Computed values

a-InGaZnO4 (low density, 4.75 g/cc), O atom (neighbours Zn at 1.93 Å (which has 3 O), In at 2.09 Å (4 O), In at 2.09 Å (5 O); 2.86 Å from the defect) at an O vacancy holding one H (charge +1; as H on metal; the missing O was bonded to 2 In, 1 Ga and 1 Zn; nearest metals Zn at 2.1 Å, Ga at 2.2 Å, In at 2.6 Å, In at 2.7 Å and Ga at 3.3 Å) by r2SCAN (remark: not checked against measurements; a learned potential made the glass; without the cell's charged background, about 0.2 eV higher per unit of positive charge; with the core hole its sign may differ) => initial-state chemical shift of the O 1s binding energy from its mean in the defect-free film 0.73 eV, ΔEB(O 1s, initial state) with respect to the same site in the defect-free cell 0.76 eV